First-principles data

With PBEsol, we obtain for a neutral vacant silver site (VAg) in orthorhombic AgCuSbS₄ (space group Imma) (pure-element reservoirs, 28-atom supercell) a defect formation energy of 0.8 eV.
Calculations on the tetragonal Ir₈Pt (100) surface (space group I4/mmm) (8.1 Å thick) with PBEsol yield a specific surface energy of 3.3 J/m^2.
With r2SCAN, we obtain for tetragonal Y₂Pd₅Ge₂ (space group P4/mmm) a mean atomic volume of 18 A^3/atom.
Calculations on a sheet of monoclinic NbWMoSe₆ (space group Cm) (1 monolayer) with rVV10 yield a vacuum work function of 5.4 eV.
Calculations on bismuth replacing tellurium (BiTe) (3-fold site) in monoclinic In₂Te₃ (space group Cm) (1/21 substitution) with HSE06 yield a theoretical largest gap near EF of 0.901 eV and a theoretical HOMO-LUMO gap of 0.000 eV. Experimentally, undoped In2Te3 (α, F-43m) has a band gap of 1.2 eV (0 K).
With r2SCAN+D3(BJ), we obtain for BaIrSbO6 (space group P312) a net magnetic moment μ of 0.2 μ_B/atom.
With PBEsol, we obtain for monoclinic CoNi₃Cu₆ (space group C2) a density of states within about 0.4 eV of the Fermi energy of 0.840 states/eV per atom, a spin polarization near EF of -43.73 %, a frequency of the highest optical mode at Γ in the computed cell of 289.6 cm⁻¹, a max. atomic spin moment ms of 1.609 μB and an energy relative to the composition-weighted average of Co₂Cu₃ and Ni₂Cu₃ in their Immm forms of 6.249 meV per atom.
With rev-vdW-DF2, we obtain for monoclinic Ti₅NbNi₆Ag₃ (space group Cm) (closely spaced impurity pair) a density of states within about 0.4 eV of the Fermi energy of 0.866 states/eV per atom.
Calculations on cobalt replacing copper (CoCu) in tetragonal LaCuZnGa₂ (space group I4̄m2) (1/5 substitution) with PBEsol+DMFT yield a max. long-lived d moment (PM state) of 0.982 μB and a largest unscreened (instantaneous) d-shell local moment of 1.635 μB.
With PBEsol, we obtain for a neutral Bi-on-Sr antisite (next to 6 Te) in Sr4BiTe3 (space group Pm-3m) (32-atom cell, from the pure elements) a defect formation energy of 3.1 eV.
Calculations on a neutral vacant bismuth site (VBi) (site 3 of 3) in triclinic Bi₂S₃ (space group P1̄) (calculated in a cell of 30 atoms) with PBEsol (remark: doubtful) yield a cell spin magnetic moment of 0.329 μB and a max. atomic spin moment ms of 0.053 μB.
Calculations on the trigonal Si₄CGe₃ (112̄0) surface (space group P3m1) (7.4 Å thick) with PBEsol yield an electron affinity of 4.4 eV.
With PBEsol+DMFT, we obtain for V2O3 (space group C2/m) a max. long-lived d moment (PM state) of 1.351 μB, a largest unscreened (instantaneous) d-shell local moment of 1.952 μB and a QP mass enhancement of 3.748.
With HSE06, we obtain for the tetragonal MgAg₂SiTe₄ (100) surface (space group I4̄2m) (9.4 Å thick) a mean nearest-neighbour distance of 2.590 Å, a distance between the top and bottom atomic planes of the slab of 9.669 Å and a shortest interatomic distance of 2.468 Å.
With LDA (VWN), we obtain for monoclinic Mg₂NiBr₆ (space group C2/m) a net magnetic moment μ of 0.2 μ_B/atom.
Calculations on gold replacing palladium (AuPd) (site 3 of 3) in tetragonal Ti₄Pd₅Zn (space group P4/mmm) (1/20 substitution) with PET-OMat-S (machine-learned potential) yield a substitution energy of 0.5 eV.
Calculations on a sheet of AcPtI with HSE06 yield a lattice parameter a of 4.573 Å.
Calculations on the rutile MgF₂ (110) surface (13.1 Å thick) with PBEsol yield a specific surface energy of 0.7 J/m^2.
With MGGAC, we obtain for the monoclinic Rb₂MoO₂S₂ (001) surface (space group C2/c) (8.4 Å thick) an electron affinity of 3.1 eV.
With PBEsol, we obtain for monoclinic Y₂CoGa₂ (space group C2/m) a mean atomic volume of 20 A^3/atom.
With PBEsol+D3, we obtain for a substitutional silicon dopant (SiAs) in gray As (space group R3̄m) (1/54 substitution) (remark: doubtful: it includes the strain energy of another functional's geometry) a substitution energy of -0.2 eV.
With PET-MAD-S 1.6 (machine-learned potential), we obtain for trigonal Ba₄InGa₃Bi₄ (space group P3m1) a G_VRH of 16.40 GPa, a modulus of elasticity (Hill average) of 42.46 GPa, a c11 of 60.12 GPa, a c12 of 20.12 GPa, a c13 of 27.29 GPa and a c33 of 42.55 GPa.
Calculations on rhombohedral K₂PbMo₂O₈ (space group R3̄m) with evGW@r2SCAN yield a theoretical energy gap of 6.3 eV.
Calculations on a sheet of BiInSb2Se6 (space group Cm) (2 layers) with r2SCAN+D4 yield an energy of cleavage of 0.3 J/m^2.